HSE06 hybrid DFT run on TaRuCu4 (space group F-43m) finished: density of states within about 0.2 eV of the Fermi level = 0.461 states/eV per atom
HSE06 hybrid DFT run on Hg4SSeTe2 (space group I-42m), under uniaxial strain of -2.4% in the [110] direction finished: calculated band gap = 0.00 eV
EAM (force field) run on Mo3Co3Al2 (space group R32), at 4 gigapascals finished: volume = 14.4 Å³ per atom
r2SCAN meta-GGA run on MnNi2Pt9 (space group P-3m1) (remark: doubtful) finished: energy of mixing from MnPt3 and NiPt3 in the Pm-3m structure = 8.313 meV/atom
HSE06 hybrid DFT run on Sr2TiNbO6 (space group I4/m), under uniaxial strain of +2% in the [110] direction finished: calculated band gap = 0.00 eV
HSE12s run on tetragonal diiron boride (space group I4/mcm), at 8 gigapascals finished: calculated band gap = 0.00 eV; vs observed: Fe2B (I4/mcm) at ambient pressure: band gap = 0 eV (a metal, no gap)
PET-MAD-S 1.6 (machine-learned potential) run on HfSnGe2O8 (space group I-4) finished: elastic constant C44 = 57.99 GPa, Poisson's ratio (Hill average) = 0.333, longitudinal speed of sound in a polycrystal = 6.540 km/s, transverse speed of sound in a polycrystal = 3.270 km/s, elastic Debye temperature = 501.4 K
r2SCAN meta-GGA run on CdNiC2O6 (space group R-3), (0001) plane strained biaxially by +2%, remaining dimensions unchanged (remark: doubtful: two programs disagree under PBEsol) finished: energy relative to the unstrained cell = 8.465 meV/atom